formula  symmetry  system  theory  remark  result  observed
MgZn7S6Se2  P3m1  +3% biaxial strain in the (0001) plane, other dimensions held  r²SCAN  -  direction-averaged hole mass mh (harmonic mean) 0.463 m₀; strain energy per atom 18.20 meV atom⁻¹; average in-plane stress (σxx + σyy)/2 (tensile > 0) 4.536 GPa  -
Sn3Se4S2  -  sheet, +2% uniaxial strain in its plane, at right angles to a shortest lattice vector, other dimensions held  r²SCAN  -  direction-averaged hole mass mh (harmonic mean) 0.474 m₀; strain energy per atom 3.401 meV atom⁻¹; uniaxial stress (tension positive) 1.318 N/m  -
Ge2HfSiN4O2  #1  uniaxial [010] strain of +1%  GGA-PBEsol  -  direction-averaged hole mass mh (harmonic mean) 3.197 m₀  -
yttrium monoaluminate (YAlO3)  #74  uniaxial [001] strain of +1.5%  GGA-PBEsol  -  direction-averaged hole mass mh (harmonic mean) 0.961 m₀; strain energy per atom 2.478 meV atom⁻¹; uniaxial stress (tension positive) 5.493 GPa  -
Cd3SeTe2  #44  biaxial ε∥ = -1.5%, (010) plane  WC  -  direction-averaged hole mass mh (harmonic mean) 0.140 m₀; strain energy per atom 2.901 meV atom⁻¹; average in-plane stress (σxx + σyy)/2 (tensile > 0) -0.955 GPa  -
LaHfNO2  I212121  -  GGA-PBEsol  -  direction-averaged hole mass mh (harmonic mean) 1.111 m₀  -
Y2Al3BN6  #8  external pressure of 1.5 GPa  GGA-PBE  doubtful  direction-averaged hole mass mh (harmonic mean) 3.615 m₀  -
MgTiS3  #8  -  r2SCAN+rVV10  doubtful: the gap is so narrow that the bands may be inverted  direction-averaged hole mass mh (harmonic mean) 1.068 m₀  -
tripotassium bismuthide (K3Bi)  #225  external pressure of 2 GPa  r²SCAN  doubtful  direction-averaged hole mass mh (harmonic mean) 0.488 m₀  -
NaSc2NbO6  P4mm  -  LDA  doubtful  direction-averaged hole mass mh (harmonic mean) 1.786 m₀  -
In6TeSe2S3  #8  uniaxial [100] strain of -3.6%, laterally clamped  LDA  -  direction-averaged hole mass mh (harmonic mean) 0.133 m₀  -
Cs5NaSe3  #189  -  r²SCAN  doubtful  direction-averaged hole mass mh (harmonic mean) 1.010 m₀  -
zinc-blende Si0.5Ge0.5  #216  uniaxial [111] strain of -2%  optB86b-vdW  -  direction-averaged hole mass mh (harmonic mean) 0.152 m₀; strain energy per atom 4.425 meV atom⁻¹; uniaxial stress (tension positive) -3.254 GPa  -
ordered Ga0.5Al0.5N  #156  biaxial ε∥ = +0.5%, (0001) plane  GGA-PBEsol  doubtful  direction-averaged hole mass mh (harmonic mean) 0.954 m₀  -
Zr3Si3N8  R3  +2.4% biaxial strain in the (0001) plane  GGA-PBEsol  -  direction-averaged hole mass mh (harmonic mean) 2.068 m₀; strain energy per atom 11.13 meV atom⁻¹; average in-plane stress (σxx + σyy)/2 (tensile > 0) 6.286 GPa  -
Sr3P4  #43  -  r²SCAN  doubtful  direction-averaged hole mass mh (harmonic mean) 1.266 m₀  -
ZrWO5  #107  -  GGA-PBE  doubtful  direction-averaged hole mass mh (harmonic mean) 1.553 m₀  -
Zn3SeTe2  #156  -  LDA  -  direction-averaged hole mass mh (harmonic mean) 0.204 m₀  -
InGa2PAs2  #44  -  rSCAN  -  direction-averaged hole mass mh (harmonic mean) 0.127 m₀  -
La2AuCuSe4  #28  (001) in-plane biaxial strain of -3.6%, no out-of-plane cell relaxation  GGA-PBEsol  -  direction-averaged hole mass mh (harmonic mean) 0.766 m₀; strain energy per atom 28.72 meV atom⁻¹; average in-plane stress (σxx + σyy)/2 (tensile > 0) -5.936 GPa  -
Ba2SrWO6  R-3  -  r²SCAN  doubtful  direction-averaged hole mass mh (harmonic mean) 3.112 m₀  -
TiSi2O6  #21  -  rSCAN  -  direction-averaged hole mass mh (harmonic mean) 2.069 m₀  -
CuAlW2O8  P2  -  LAK  doubtful  direction-averaged hole mass mh (harmonic mean) 1.918 m₀  -
CdInAlO4  R3m  -  GGA-PBEsol  -  direction-averaged hole mass mh (harmonic mean) 2.708 m₀  -
Hf2N2S  #194  -  PBE+SOC  -  direction-averaged hole mass mh (harmonic mean) 0.434 m₀  -
rock-salt zinc monoxide  -  -  AM05  -  direction-averaged hole mass mh (harmonic mean) 0.767 m₀  ZnO (P63mc): hole mass 0.59 m_e (overall value)
CdHgZn3Te5  Cm  -  PBE+D4  -  direction-averaged hole mass mh (harmonic mean) 0.120 m₀  -
CdSeMoO6  -  nanosheet, isotropic in-plane strain of -3%  rSCAN  doubtful  direction-averaged hole mass mh (harmonic mean) 3.532 m₀  -
Sr2LaRuO6  #148  biaxial ε∥ = +3%, (11-20) plane  LAK  doubtful  direction-averaged hole mass mh (harmonic mean) 3.101 m₀  -
GeSnS3Se  #156  -  PBE+D3(BJ)  -  direction-averaged hole mass mh (harmonic mean) 0.629 m₀  -
KCuH2O2  #5  external pressure of 2.5 GPa  GGA-PBEsol  doubtful  direction-averaged hole mass mh (harmonic mean) 4.578 m₀  -
La2YAl3O9  #164  -  GGA-PBE  -  direction-averaged hole mass mh (harmonic mean) 0.863 m₀  -